{"compound": "Ti2FePtSb2", "space_group": "I-42d, #122", "method": "HSE06+SOC", "undoped electrical conductivity over relaxation time at 900 K [×10¹⁸ per Ω m s]": 0.0011}
{"compound": "Ba3BiN", "space_group": "P63/mmc", "method": "HSE06+SOC", "conductivity-to-relaxation-time ratio (undoped, a direction, 600 K) [×10¹⁸ per Ω m s]": 0.00031, "conductivity-to-relaxation-time ratio (undoped, a direction, 900 K) [×10¹⁸ per Ω m s]": 0.015, "σ_cc/τ at zero doping and T = 600 K [×10¹⁸ per Ω m s]": 0.00015, "σ_cc/τ at zero doping and T = 900 K [×10¹⁸ per Ω m s]": 0.0075}